Calculated properties

With r2SCAN + transition-state theory, we obtain for interstitial H in amorphous In-Ga-Zn-O with an In:Ga:Zn atomic ratio of 4:2:3 (168-atom supercell, sample 6) (remark: a learned potential made the glass; not checked against measurements) a hydrogen/deuterium diffusion coefficient ratio, D_H/D_D, at 100 °C of 1.4 and a hydrogen/deuterium diffusion coefficient ratio, D_H/D_D, at 300 °C of 1.3.